DFT results

* amorphous indium gallium oxide with an atomic In:Ga ratio of 1:2, O atom (neighbours In at 2.08 Å (which has 5 O), In at 2.09 Å (5 O), In at 2.15 Å (5 O)), quenched, defect-free, sample ID 3, 1 eV broadening applied, energy calibrant: measured ZnO peak: r2SCAN with half a core hole (remark: not checked against measurements; a learned potential made the glass) peak cross-section of the O K-edge absorption (1st of 5 peaks) 1.08 Mb, peak cross-section of the O K-edge absorption (2nd of 5 peaks) 0.75 Mb, peak cross-section of the O K-edge absorption (3rd of 5 peaks) 0.83 Mb, peak cross-section of the O K-edge absorption (4th of 5 peaks) 0.72 Mb, peak cross-section of the O K-edge absorption (5th of 5 peaks) 0.47 Mb
* amorphous oxide with a metal composition of In:Ga:Zn = 1:4:1, O atom (neighbours Ga at 1.91 Å (which has 4 O), Zn at 1.98 Å (4 O), In at 2.12 Å (6 O), In at 2.24 Å (5 O)), quenched, defect-free, sample ID 7, 1 eV broadening applied, energy calibrant: measured ZnO peak: r2SCAN with a full core hole (remark: not checked against measurements; a learned potential made the glass) peak cross-section of the O K-edge absorption (1st of 2 peaks) 1.14 Mb, peak cross-section of the O K-edge absorption (2nd of 2 peaks) 1.03 Mb
* amorphous indium zinc oxide with an atomic In:Zn ratio of 5:1, O atom (neighbours In at 2.07 Å (which has 6 O), In at 2.07 Å (6 O), In at 2.15 Å (6 O)), quenched, defect-free, sample ID 2, 1 eV broadening applied, energy calibrant: measured ZnO peak: r2SCAN with half a core hole (remark: not checked against measurements; a learned potential made the glass) peak cross-section of the O K-edge absorption (1st of 4 peaks) 1.31 Mb, peak cross-section of the O K-edge absorption (2nd of 4 peaks) 0.82 Mb, peak cross-section of the O K-edge absorption (3rd of 4 peaks) 0.47 Mb, peak cross-section of the O K-edge absorption (4th of 4 peaks) 0.38 Mb
* amorphous oxide with a metal composition of In:Ga:Zn = 2:1:2, O atom (neighbours Zn at 1.86 Å (which has 4 O), Zn at 1.89 Å (4 O), In at 2.10 Å (6 O)), quenched, defect-free, sample ID 6, 1 eV broadening applied, energy calibrant: measured ZnO peak: LAK with a full core hole on r2SCAN geometries (remark: not checked against measurements; a learned potential made the glass) peak cross-section of the O K-edge absorption (1st of 4 peaks) 0.89 Mb, peak cross-section of the O K-edge absorption (2nd of 4 peaks) 0.72 Mb, peak cross-section of the O K-edge absorption (3rd of 4 peaks) 0.54 Mb, peak cross-section of the O K-edge absorption (4th of 4 peaks) 0.51 Mb
* amorphous gallium zinc oxide with an atomic Ga:Zn ratio of 5:1, O atom (neighbours Ga at 1.88 Å (which has 4 O), Ga at 1.90 Å (5 O), Ga at 1.91 Å (4 O); 2.16 Å from the defect) at an O vacancy (charge +2; the missing O was bonded to 2 Ga and 1 Zn; nearest metals Ga at 2.1 Å, Ga at 2.5 Å, Zn at 2.6 Å, Ga at 2.9 Å and Ga at 3.3 Å), broadening of 1 eV, energy axis shifted so the ZnO peak matches experiment: r2SCAN with a full core hole (remark: not checked against measurements; a learned potential made the glass; includes a lasting rearrangement of the glass) peak cross-section of the O K-edge absorption (1st of 2 peaks) 1.47 Mb, peak cross-section of the O K-edge absorption (2nd of 2 peaks) 0.95 Mb
* amorphous oxide with a metal composition of In:Ga:Zn = 2:1:1, O atom (neighbours In at 2.12 Å (which has 5 O), In at 2.19 Å (6 O), In at 2.20 Å (6 O), In at 2.24 Å (6 O)), quenched, defect-free, sample ID 8, 1 eV broadening applied, energy calibrant: measured ZnO peak: LAK with a full core hole on r2SCAN geometries (remark: not checked against measurements; a learned potential made the glass) peak cross-section of the O K-edge absorption (1st of 2 peaks) 1.28 Mb, peak cross-section of the O K-edge absorption (2nd of 2 peaks) 0.81 Mb
* amorphous indium zinc oxide with an atomic In:Zn ratio of 1:5, mean spectrum of 8 random O atoms, quenched, defect-free, sample ID 6, 1 eV broadening applied, energy calibrant: measured ZnO peak: r2SCAN with a full core hole (remark: not checked against measurements; a learned potential made the glass) peak cross-section of the O K-edge absorption (1st of 2 peaks) 0.86 Mb, peak cross-section of the O K-edge absorption (2nd of 2 peaks) 0.69 Mb
* amorphous InGaZnO4 of low density (4.75 g/cm³), O atom (neighbours Ga at 1.82 Å (which has 4 O), Zn at 1.86 Å (3 O), Zn at 1.88 Å (3 O); 3.32 Å from the defect) at an O vacancy (charge 0; the missing O was bonded to 1 In, 1 Ga and 1 Zn; nearest metals In at 1.7 Å, Ga at 1.7 Å, Zn at 2.4 Å, Ga at 3.0 Å and Zn at 3.7 Å), 1 eV broadening, energy scale calibrated to ZnO's measured peak: LAK with a full core hole on r2SCAN geometries (remark: not checked against measurements; a learned potential made the glass) peak cross-section of the O K-edge absorption (1st of 2 peaks) 1.04 Mb, peak cross-section of the O K-edge absorption (2nd of 2 peaks) 0.41 Mb
* amorphous gallium zinc oxide with an atomic Ga:Zn ratio of 2:1, O atom (neighbours Ga at 1.90 Å (which has 4 O), Zn at 1.98 Å (4 O), Zn at 2.05 Å (4 O), Zn at 2.10 Å (4 O); 1.75 Å from the defect) at an O vacancy (charge +2; the missing O was bonded to 2 Ga and 2 Zn; nearest metals Ga at 1.8 Å, Zn at 2.3 Å, Zn at 2.6 Å, Ga at 2.6 Å and Zn at 3.0 Å), broadening of 1 eV, energy axis shifted so the ZnO peak matches experiment: r2SCAN with half a core hole (remark: not checked against measurements; a learned potential made the glass; includes a lasting rearrangement of the glass) peak cross-section of the O K-edge absorption (1st of 3 peaks) 0.95 Mb, peak cross-section of the O K-edge absorption (2nd of 3 peaks) 1.24 Mb, peak cross-section of the O K-edge absorption (3rd of 3 peaks) 0.67 Mb
* amorphous indium gallium oxide with an atomic In:Ga ratio of 1:1, O atom (neighbours Ga at 1.84 Å (which has 4 O), Ga at 1.87 Å (5 O), Ga at 2.01 Å (5 O)), quenched, defect-free, sample ID 5, 1 eV broadening applied, energy calibrant: measured ZnO peak: r2SCAN with half a core hole (remark: not checked against measurements; a learned potential made the glass) peak cross-section of the O K-edge absorption (1st of 3 peaks) 1.22 Mb, peak cross-section of the O K-edge absorption (2nd of 3 peaks) 0.90 Mb, peak cross-section of the O K-edge absorption (3rd of 3 peaks) 0.70 Mb
* amorphous gallium zinc oxide with an atomic Ga:Zn ratio of 1:1, O atom (neighbours Ga at 1.93 Å (which has 4 O), Zn at 1.94 Å (4 O), Ga at 2.00 Å (3 O), Zn at 2.07 Å (4 O); 1.7 Å from the defect) at an O vacancy (charge 0; the missing O was bonded to 2 Ga and 1 Zn; nearest metals Ga at 1.4 Å, Zn at 1.8 Å, Ga at 2.0 Å, Zn at 3.1 Å and Zn at 3.2 Å), broadening of 1 eV, energy axis shifted so the ZnO peak matches experiment: r2SCAN with half a core hole (remark: not checked against measurements; a learned potential made the glass) peak cross-section of the O K-edge absorption (1st of 4 peaks) 0.96 Mb, peak cross-section of the O K-edge absorption (2nd of 4 peaks) 1.16 Mb, peak cross-section of the O K-edge absorption (3rd of 4 peaks) 0.85 Mb, peak cross-section of the O K-edge absorption (4th of 4 peaks) 0.70 Mb
* amorphous indium gallium oxide with an atomic In:Ga ratio of 3:1, O atom (neighbours In at 2.05 Å (which has 5 O), In at 2.06 Å (5 O), In at 2.10 Å (6 O)), quenched, defect-free, sample ID 7, 1 eV broadening applied, energy calibrant: measured ZnO peak: r2SCAN with a full core hole (remark: not checked against measurements; a learned potential made the glass) peak cross-section of the O K-edge absorption (1st of 4 peaks) 0.95 Mb, peak cross-section of the O K-edge absorption (2nd of 4 peaks) 0.56 Mb, peak cross-section of the O K-edge absorption (3rd of 4 peaks) 0.76 Mb, peak cross-section of the O K-edge absorption (4th of 4 peaks) 0.39 Mb
* amorphous In-Ga-Zn oxide (In:Ga:Zn = 5:1:6), O atom (neighbours Zn at 1.85 Å (which has 3 O), Ga at 1.85 Å (4 O), Zn at 2.00 Å (4 O), Zn at 2.40 Å (4 O); 3.93 Å from the defect) at an O vacancy (charge +2; the missing O was bonded to 1 In and 3 Zn; nearest metals Zn at 2.2 Å, In at 2.3 Å, Zn at 2.3 Å, Zn at 2.9 Å and Zn at 3.7 Å), 1 eV broadening, energy scale calibrated to ZnO's measured peak: r2SCAN with a full core hole (remark: not checked against measurements; a learned potential made the glass; includes a lasting rearrangement of the glass) peak cross-section of the O K-edge absorption (1st of 3 peaks) 1.11 Mb, peak cross-section of the O K-edge absorption (2nd of 3 peaks) 0.98 Mb, peak cross-section of the O K-edge absorption (3rd of 3 peaks) 0.44 Mb
* amorphous In-Ga-Zn oxide (In:Ga:Zn = 1:2:1), O atom (neighbours Ga at 1.88 Å (which has 4 O), In at 2.07 Å (4 O), Zn at 2.09 Å (4 O), Ga at 2.11 Å (5 O); 2.47 Å from the defect) at an O vacancy (charge +2; the missing O was bonded to 2 In, 1 Ga and 1 Zn; nearest metals Ga at 2.1 Å, In at 2.3 Å, Zn at 2.6 Å, In at 3.1 Å and Zn at 3.3 Å), 1 eV broadening, energy scale calibrated to ZnO's measured peak: r2SCAN with a full core hole (remark: not checked against measurements; a learned potential made the glass) peak cross-section of the O K-edge absorption (1st of 3 peaks) 1.21 Mb, peak cross-section of the O K-edge absorption (2nd of 3 peaks) 0.54 Mb, peak cross-section of the O K-edge absorption (3rd of 3 peaks) 0.37 Mb
* amorphous oxide with a metal composition of In:Ga:Zn = 2:3:1, O atom (neighbours Ga at 1.87 Å (which has 4 O), Ga at 1.88 Å (4 O), Ga at 1.92 Å (4 O); 2.9 Å from the defect) at an O vacancy (charge 0; the missing O was bonded to 1 In and 2 Ga; nearest metals Ga at 1.6 Å, In at 1.7 Å, Ga at 2.8 Å, Ga at 3.2 Å and Ga at 3.6 Å), broadening of 1 eV, energy axis shifted so the ZnO peak matches experiment: r2SCAN with half a core hole (remark: not checked against measurements; a learned potential made the glass; includes a lasting rearrangement of the glass) peak cross-section of the O K-edge absorption (1st of 2 peaks) 1.41 Mb, peak cross-section of the O K-edge absorption (2nd of 2 peaks) 1.49 Mb
* amorphous oxide with a metal composition of In:Ga:Zn = 3:2:1, O atom (neighbours Ga at 1.88 Å (which has 5 O), In at 2.08 Å (5 O), In at 2.10 Å (6 O)), quenched, defect-free, sample ID 8, 1 eV broadening applied, energy calibrant: measured ZnO peak: r2SCAN with a full core hole (remark: not checked against measurements; a learned potential made the glass) peak cross-section of the O K-edge absorption (1st of 4 peaks) 0.85 Mb, peak cross-section of the O K-edge absorption (2nd of 4 peaks) 0.79 Mb, peak cross-section of the O K-edge absorption (3rd of 4 peaks) 0.79 Mb, peak cross-section of the O K-edge absorption (4th of 4 peaks) 0.76 Mb
* amorphous oxide with a metal composition of In:Ga:Zn = 10:1:1, mean spectrum of 8 random O atoms, quenched, defect-free, sample ID 5, 1 eV broadening applied, energy calibrant: measured ZnO peak: LAK with a full core hole on r2SCAN geometries (remark: not checked against measurements; a learned potential made the glass) peak cross-section of the O K-edge absorption (1st of 2 peaks) 1.02 Mb, peak cross-section of the O K-edge absorption (2nd of 2 peaks) 0.66 Mb
* amorphous Ga<sub>2</sub>O<sub>3</sub>, O atom (neighbours Ga at 1.83 Å (which has 4 O), Ga at 1.87 Å (4 O), Ga at 1.91 Å (5 O); 3.2 Å from the defect) at an O vacancy (charge +2; the missing O was bonded to 3 Ga; nearest metals Ga at 1.8 Å, Ga at 2.1 Å, Ga at 2.4 Å, Ga at 2.8 Å and Ga at 3.3 Å), broadening of 1 eV, energy axis shifted so the ZnO peak matches experiment: r2SCAN with a full core hole (remark: not checked against measurements; a learned potential made the glass; the structure isn't a minimum in HSE06; includes a lasting rearrangement of the glass) peak cross-section of the O K-edge absorption (1st of 2 peaks) 1.23 Mb, peak cross-section of the O K-edge absorption (2nd of 2 peaks) 0.74 Mb
* amorphous oxide with a metal composition of In:Ga:Zn = 1:1:2, O atom (of a hydroxyl; neighbours Ga at 2.07 Å (which has 5 O), In at 2.12 Å (4 O); H at 0.979 Å; 0.98 Å from the defect) at interstitial H (charge +1; as a hydroxyl; nearest metals Ga at 2.5 Å, In at 2.6 Å, In at 2.7 Å, Ga at 2.9 Å and Zn at 3.0 Å), broadening of 1 eV, energy axis shifted so the ZnO peak matches experiment: r2SCAN with a full core hole (remark: not checked against measurements; a learned potential made the glass) peak cross-section of the O K-edge absorption (1st of 2 peaks) 1.35 Mb, peak cross-section of the O K-edge absorption (2nd of 2 peaks) 0.86 Mb
* amorphous indium zinc oxide with an atomic In:Zn ratio of 1:1, O atom (of a hydroxyl; neighbours Zn at 2.03 Å (which has 4 O), In at 2.22 Å (6 O), In at 2.41 Å (5 O); H at 0.980 Å; 0.98 Å from the defect) at interstitial H (charge +1; as a hydroxyl; nearest metals In at 2.4 Å, Zn at 2.4 Å, In at 2.7 Å, Zn at 2.7 Å and In at 2.7 Å), broadening of 1 eV, energy axis shifted so the ZnO peak matches experiment: LAK with a full core hole on r2SCAN geometries (remark: not checked against measurements; a learned potential made the glass) peak cross-section of the O K-edge absorption (1st of 2 peaks) 1.21 Mb, peak cross-section of the O K-edge absorption (2nd of 2 peaks) 0.86 Mb
* amorphous In-Ga-Zn oxide (In:Ga:Zn = 3:1:1), O atom (of a hydroxyl; neighbours Ga at 1.92 Å (which has 6 O), Zn at 2.03 Å (5 O), In at 2.59 Å (6 O); H at 0.984 Å; 0.98 Å from the defect) at interstitial H (charge +1; as a hydroxyl; nearest metals Ga at 2.4 Å, Zn at 2.4 Å, Zn at 2.7 Å, In at 3.0 Å and In at 3.2 Å), 1 eV broadening, energy scale calibrated to ZnO's measured peak: r2SCAN with a full core hole (remark: not checked against measurements; a learned potential made the glass) peak cross-section of the O K-edge absorption (1st of 2 peaks) 1.40 Mb, peak cross-section of the O K-edge absorption (2nd of 2 peaks) 0.94 Mb
* amorphous indium zinc oxide with an atomic In:Zn ratio of 2:1, O atom (of a hydroxyl; neighbours Zn at 2.04 Å (which has 4 O), In at 2.21 Å (6 O), In at 2.27 Å (5 O); H at 0.981 Å; 0.98 Å from the defect) at interstitial H (charge +1; as a hydroxyl; nearest metals Zn at 2.4 Å, Zn at 2.5 Å, In at 2.6 Å, In at 2.7 Å and In at 2.9 Å), broadening of 1 eV, energy axis shifted so the ZnO peak matches experiment: r2SCAN with half a core hole (remark: not checked against measurements; a learned potential made the glass) peak cross-section of the O K-edge absorption (1st of 3 peaks) 1.02 Mb, peak cross-section of the O K-edge absorption (2nd of 3 peaks) 1.33 Mb, peak cross-section of the O K-edge absorption (3rd of 3 peaks) 0.38 Mb
* amorphous In-Ga oxide (In:Ga = 2:1), O atom (neighbours Ga at 1.86 Å (which has 4 O), Ga at 1.89 Å (6 O), In at 2.17 Å (6 O)), defect-free, quenched sample 8, 1 eV broadening, energy scale calibrated to ZnO's measured peak: r2SCAN with half a core hole (remark: not checked against measurements; a learned potential made the glass) peak cross-section of the O K-edge absorption (1st of 2 peaks) 1.12 Mb, peak cross-section of the O K-edge absorption (2nd of 2 peaks) 0.99 Mb
* amorphous In-Ga-Zn oxide (In:Ga:Zn = 2:1:3), O atom (of a hydroxyl; neighbours Zn at 2.01 Å (which has 5 O), Zn at 2.01 Å (4 O), Zn at 2.02 Å (4 O); H at 0.971 Å; 0.97 Å from the defect) at interstitial H (charge +1; as a hydroxyl; nearest metals Zn at 2.2 Å, Zn at 2.4 Å, Zn at 2.4 Å, Zn at 2.5 Å and Zn at 3.2 Å), 1 eV broadening, energy scale calibrated to ZnO's measured peak: LAK with a full core hole on r2SCAN geometries (remark: not checked against measurements; a learned potential made the glass; includes a lasting rearrangement of the glass) peak cross-section of the O K-edge absorption (1st of 2 peaks) 0.98 Mb, peak cross-section of the O K-edge absorption (2nd of 2 peaks) 1.23 Mb